First-principles data

## free-standing Hf0.5Zr0.5O2 slab (parent phase: monoclinic P21/c, orientation: (010), cation layers: 6), alternating Hf and Zr planes, 1 × (2 N substituted for 3 O) per 27 Å² cell on each surface
HSE06 on r2SCAN+rVV10 geometries results
remark: not checked against measurements; the k-mesh can miss a band edge
IP (surface with the higher vacuum level): 7.85 eV
surface ionization potential on the side where the vacuum level lies lower: 5.58 eV
electron affinity referenced to the higher of the slab's two vacuum levels: 4.76 eV
depth of the conduction band minimum below the lower of the two surface vacuum levels: 2.49 eV
calculated Eg (counting any surface states): 3.09 eV

## In- and Nb-codoped o-ZrO2 (Pca2₁), In at 3.12% and Nb at 3.12% of the cation sublattice, stress-free, one Zr30InNbO64 SQS, homogeneous ferroelectric reversal along the tetragonal-mediated path
HSE06 on r2SCAN+rVV10 geometries results
calculated Eg (at the transition state): 4.88 eV

## europium-doped HfO2, monoclinic P21/c polymorph, 12.5% cation-site substitution, 3.12% of O sites vacant as compensation, fully relaxed, single Hf28Eu4O62 SQS
DFT (PBEsol) results
orientationally averaged static dielectric constant, clamped cell: 18.4
lowest eigenvalue of the clamped static dielectric tensor: 15.8
intermediate principal static κ at fixed strain: 18.8
highest principal static relative permittivity at constant strain: 20.5

## W(110) (clean surface), reaction Mo(NtBu)2(NMe2)2 → Mo(NtBu)(NMe2)2* + NtBu* (Mo(NtBu)2(NMe2)2 = bis(tert-butylimido)bis(dimethylamido)molybdenum) at a full inhibitor layer of pyridine (bound by pyridine → C5H4N* + ½ H2; 4.7 per nm²), less one molecule per cell,, at a gas pressure of 10 Pa, in a 1.48 nm² simulation cell
transition-state theory on rev-vdW-DF2//r2SCAN+rVV10 results
remark: not checked against measurements; from a constrained structure, not a true saddle; the final products' energy is unknown; the inhibitors move aside, over an unknown barrier; with estimated vibrations
log10 of net reaction events per site per second at 150 °C, disregarding competing reactions: -56.9
log10 of net reaction events per site per second at 250 °C, disregarding competing reactions: -47.3
log10 of net reaction events per site per second at 350 °C, disregarding competing reactions: -40.8

## diffusion of the W self-interstitial along the (112)[1-10] symmetric tilt grain boundary in C11b WSi2
r2SCAN meta-GGA results
remark: not checked against measurements; a path might leave an antisite behind
migration energy along [1-10]: 2.28 eV

## SiO2/Si0.5Ge0.5(001) strained to Si, added B atom (bonded to 2 Si at 1.94 to 1.97 Å and 1 Ge at 2.07 Å; 1.1 Å into the Si0.5Ge0.5 from the interface) at a Si dangling bond (backed by two Si and one Ge, a centre of the Pb family) with B in place of the Si (charge -1; spin moment 1 μB; 1.1 Å into the Si0.5Ge0.5 from the interface) in a stack
r2SCAN ΔSCF on HSE06 geometries results
remark: atoms' shifts narrowly missed their lab check; one small model of the interface; the alloy is an ordered stand-in; the mean of any spin-split line
B 1s BE referenced to the Si0.5Ge0.5 VBM (calibrated to a single experimental peak): 187.14 eV

## amorphous Al2O3 with 7.2 OH/nm², MoO2Cl2 adsorbed on a full inhibitor layer of butylamine (bound by BuNH2 + OH* → C4H10N* + H2O; 3.6 per nm²), less one molecule per cell,, at a gas pressure of 10 Pa, in a 1.11 nm² simulation cell
transition-state theory on optB88-vdW//r2SCAN+rVV10 results
remark: not checked against measurements; one patch of a glass that a learned potential made; the slab has a lower form; with estimated vibrations
log10 of the equilibrium fractional coverage of the molecular (non-dissociated) precursor state at 400 °C, ignoring its reactions: -4.5

## dissociative electron attachment to gas-phase CClI3 yielding CClI2⁻ + I
ωB97M-V//ωB97X-D3(BJ) results
remark: not checked against measurements
thermodynamic energy threshold E_thr at 0 K: -0.73 eV

## NiSi2, open step along [11-2] on the (111) surface, fluorite structure, unreconstructed, terrace ending in a whole Si-Ni-Si layer, one layer high, from the vicinal (132) surface with terraces 7.6 Å wide, third lowest-energy edge termination in PBEsol at midway chemical potentials, whose least coordinated atom is Ni with 4 neighbours, with 1 fewer Si atom per period than the crystal and its terraces would have
DFT (PBEsol) results
remark: the same calculation in r2SCAN+rVV10 missed its lab check
step-edge formation energy per repeat (Δμ at the centre of the window between the elemental limits): 1405 meV
step energy per unit length at chemical potentials midway between the pure-element limits: 212.7 meV/Å
nickel-rich step-edge formation energy per repeat (μ_Ni at its pure-element value): 1067 meV
silicon-rich step-edge formation energy per repeat (μ_Si at its pure-element value): 1743 meV

## N replacing O, plus added H, near the interface of an amorphous HfO2 layer on amorphous InGaZn4O7, 2.7 Å deep in a-InGaZn4O7, measured from interface 1
TASK results
remark: one site in one model; one charge is only metastable; the glass itself may hold the carrier; the passivant doesn't stay bonded at the defect; includes a wider rearrangement of the stack; its depth differs with its charge; the same calculation in HSE06 missed its lab check
defect level (+2/+1) above EV of a-InGaZn4O7: -0.21 eV

## gaseous Al(allyl)3, name: tris(allyl)aluminium
ωB97M-V//ωB97X-D3(BJ) results
contribution of carbon 2p atomic orbitals to the molecular orbital that loses an electron on vertical ionization: 88 %
contribution of aluminum 3p atomic orbitals to the molecular orbital that loses an electron on vertical ionization: 5 %
√⟨r²⟩ of the orbital emptied upon vertical ionization: 3.0 Å

## reaction Ti(N(CH3)2)2Cl2* + SiH3* → Ti(N(CH3)2)2Cl* + SiH3Cl* on Si-terminated C54-TiSi2(111)
rev-vdW-DF2 results
Ti-Cl bond length in the transition state (breaking bond): 3.46 Å
Cl–Si distance in the transition state, forming bond: 2.25 Å
ν_imag of the transition state (magnitude, slab frozen): 64 cm^-1
Bader charge on the adsorbate in the transition state (net): -1.28 e
ΔZPE‡ (forward): -0.06 eV

## a-InGaZnO4 obtained at a quenching rate of 3 K ps⁻¹, O atom (neighbours In at 2.07 Å (which has 6 O), In at 2.10 Å (5 O), In at 2.18 Å (5 O)), defect-free quenched configuration #2, spectral broadening 1 eV, measured ZnO peak used as the energy calibration standard
LAK with a full core hole on r2SCAN geometries results
remark: such values missed their lab check; a learned potential made the glass
oxygen K-edge photoabsorption onset (defined by σ reaching 0.25 Mb): 531.40 eV
spectral centroid Ec of the oxygen K-edge absorption in the range 528 to 548 eV: 537.77 eV
X-ray absorption peak energy Ep (O K edge, 1st of 2 peaks): 533.0 eV
energy of the 2nd of 2 maxima in the oxygen K-edge X-ray absorption spectrum: 535.8 eV

## gas-phase dissociation MoCpF2 → MoF2 + Cp
r2SCAN-D4//ωB97X-D3(BJ) results
remark: not checked against measurements; a ground state's spin is unsure
energy required to break the bond at T = 0 K: 3.45 eV

## non-crystalline SiC hydrogenated to 42 at.% H (cell formula Si40C44H60), reaction Si-Si + H2O → Si-OH + H-Si of one molecule with one Si-Si bond, at one 2.4 Å bond selected for low transition-state energy, attacked Si coordinated by 3 C and 1 Si, leaving Si by 3 C and 1 Si, its other bonds at 96°, 101° and 118° to the breaking bond
r2SCAN+rVV10 results
remark: not checked against measurements; the glass is a bond-switching model
encounter complex energy relative to the infinitely separated molecule and glass: -0.44 eV

## the reaction CH3O* → CH3* + O* on Si-terminated TaSi2(10-12)
harmonic transition-state theory on RPBE//rev-vdW-DF2 results
remark: a structure isn't fully relaxed; the surface itself rearranges
decadic logarithm of the forward rate coefficient in s⁻¹ at 200 °C: 0.0
decadic logarithm of the forward rate coefficient in s⁻¹ at 300 °C: 2.4
decadic logarithm of the forward rate coefficient in s⁻¹ at 400 °C: 4.1

## strontium-doped Hf0.5Zr0.5O2, monoclinic P21/c polymorph, 3.12% cation-site substitution, 1.56% of O sites vacant as compensation, εxx = εyy = -1% referred to the polar phase's (001) plane, this phase's own lowest-energy orientation, one SQS realization, Zr16Hf15SrO63
r2SCAN+rVV10 results
density ρ: 7.929 g cm⁻³
effective polar phonon wavenumber: 352 cm^-1

## amorphous SiO2 with 4.1 OH/nm², isopropoxodimethylaluminium adsorbed, cell footprint 1.45 nm²
r2SCAN+rVV10 results
remark: one patch of a glass that a learned potential made; the reference surface relaxed to a lower form; the slab has a lower form
Δμ per cell on adsorption (positive for positive end outward): -0.41 e Å
zero-point vibrational energy correction to E_ads: 0.05 eV
entropy of adsorption in the harmonic approximation at 250 °C and 1 bar: -238 J/(mol K)

## polar orthorhombic (Pca21) HfO2 with La on 6.25% of the cation sites, Y on 6.25% of the cation sites and compensating vacancies on 3.12% of the O sites, stress-free, one quasi-random Hf28La2Y2O62 cell, uniform polarization reversal with oxygen crossing the cation planes, through Pbcm
r2SCAN+rVV10 results
VTS per cation: 33.62 Å^3
calculated Eg (at the transition state): 3.99 eV

## gas-phase dissociative ionization e⁻ + GeMe2(iPr) → GeMe(iPr) + CH3⁺ + 2 e⁻
B2GP-PLYP-D3(BJ)//ωB97X-D3(BJ) results
remark: not checked against measurements
thermodynamic energy threshold E_thr at 0 K: 11.87 eV

## tetragonal MoSi2 in No. 139, random distribution of P on the Si sublattice, 3.2 defects per 100 lattice sites, i.e. 5% of the Si sublattice
DFT (PBEsol) results
closest P···P contact: 2.72 Å
d_min(P–Mo): 2.52 Å
d_min(P–Si): 2.58 Å
closest Mo···Mo contact: 3.12 Å
d_min(Mo–Si): 2.57 Å
closest Si···Si contact: 2.56 Å

## β-Si3N4(0001) surface terminated with 6.0 OH nm⁻² and 6.0 NH nm⁻², reaction O-H* + HfCpCl3 → O-HfCl3* + CpH (HfCpCl3 = trichloro(cyclopentadienyl)hafnium), cell footprint 1.50 nm²
rev-vdW-DF2//r2SCAN+rVV10 results
remark: not checked against measurements; the slab has a lower form
energy change of reaction from isolated reactants to adsorbed products: -0.39 eV
reaction energy between isolated reactants and isolated products: 0.08 eV
energy cost of desorbing the volatile by-product: 0.46 eV

## O-deficient orthorhombic Pca2_1 ZrO2 with uncompensated vacancies on 1.56% of the O sites, Zr32O63 cell, film with (001) orientation at -2% equibiaxial strain
r2SCAN+rVV10 results
mean Zr charge state from Bader partitioning, positive for electron loss: 2.65 e
mean O charge state from Bader partitioning, positive for electron loss: -1.34 e

## Mo(110)-(2×1)-O (θ = 1/2, 3-fold hollow sites), Si atom (in C3H9Si; bonded to 3 C, and to O of the surface) of reacted SiMe3Cl (split into C3H9Si (on O) and Cl (on Mo)), θ = 0.89 nm⁻²
RPBE ΔSCF on r2SCAN+rVV10 geometries results
remark: not checked against measurements; other products may be lower
Si 2p3/2 core-level shift (CLS) referenced to Si with 3 C and one Cl as neighbors in the free chlorotrimethylsilane molecule, with the adsorbate-free substrate's work function added: -1.04 eV

## B diffusing outward at the Ru(0001) surface, 1.7 B/nm², most stable site at 2.15–4.3 Å depth → most stable site at depth ≤ 2.15 Å
rev-vdW-DF2 results
remark: not checked against measurements
effective barrier for the overall process, ZPE not included: 2.07 eV
ΔZPE‡: -0.02 eV
preexponential factor A at 300 °C: 8.3e+12 s⁻¹

## gaseous IrCl(OH), name: chloro(hydroxo)iridium
ωB97M-V//ωB97X-D3(BJ) results
ground-state multiplicity: 4

## amorphous InZnO_x (In/Zn = 1/3), Zn atom (neighbours O at 1.90, 1.95 and 2.03 Å; nearest metal Zn at 2.66 Å; 2.04 Å from the defect) at an O vacancy (charge +1; the missing O was bonded to 1 In and 3 Zn; nearest metals Zn at 2.0 Å, Zn at 2.2 Å, In at 2.4 Å, Zn at 2.8 Å and Zn at 3.4 Å)
HSE06 on r2SCAN geometries results
remark: a learned potential made the glass; it may ionize in a larger cell; this form is never the stable one in HSE06
s-orbital spin population in the atom's PAW sphere: 0.027 electrons
p contribution to the atom's net spin in its projector augmented-wave (PAW) sphere: 0.024 electrons
d contribution to the atomic spin moment inside the PAW sphere: 0.027 electrons

## AlN, point defect As_N, charge 0, atom: As with 4 Al at 2.23 to 2.27 Å, part of the defect
r2SCAN ΔSCF results
remark: such values missed their lab check
As 3d XPS chemical shift vs. As on the Al site (q = +2): -6.34 eV
initial-state contribution to the As 3d core-level shift relative to substitutional As on the Al site in charge state +2: -6.54 eV
final-state screening term in ΔEB(As 3d) relative to As_Al(q = +2): 0.20 eV

## monoclinic HfO2 in P21/c, Sc on Hf's site, charge -1, no free-carrier scattering, 1e20 defects/cm³, averaged over directions
PBEsol (partly with r2SCAN force constants) + T-matrix and Boltzmann transport results
remark: the same calculation in r2SCAN missed its lab check on dopants that give free carriers; the defect's scattering is probably a little low; the host's anharmonic force constants fit less well than usual
phonon heat conductivity at a temperature of 200 K: 19.6 W m⁻¹ K⁻¹
phonon heat conductivity at a temperature of 400 K: 9.07 W m⁻¹ K⁻¹
phonon heat conductivity at a temperature of 600 K: 6.12 W m⁻¹ K⁻¹

## cubic Ni3Si in No. 221, B bound to the Ni vacancy, B coordinated by 8 Ni and 4 Si
r2SCAN meta-GGA results
ħω_min of the three B normal modes (frozen host): 31 meV
energy quantum of the second-highest of the three localised boron vibrations with the host held fixed: 31 meV
highest vibrational mode energy ħω of B (host atoms fixed): 35 meV

## polar orthorhombic HfO2 (space group 29) with cation-site Mn at 3.12% and compensating O vacancies on 1.56% of the O sublattice, stress-free, one Hf31MnO63 SQS, homogeneous ferroelectric reversal along the tetragonal-mediated path
DFT-LDA results
remark: not checked against measurements
polarisation switching barrier: 62.7 meV per formula unit
energy offset of the reversed-polarization state from the starting state, without dopant migration: 10.5 meV per formula unit
Ps along c (ΔP/2): 52.9 μC cm⁻²

## Ni(CH2CHCH2)2 + Si2H6 → NiH(CH2CHCH2) + CH2CHCH2SiH2SiH3 (gas-phase ligand exchange)
PBE0-D3(BJ)//ωB97X-D3(BJ) results
remark: not checked against measurements; the saddle lies below the separated products
singlet TS enthalpy relative to isolated reactants (T = 298 K): 56.2 kJ mol⁻¹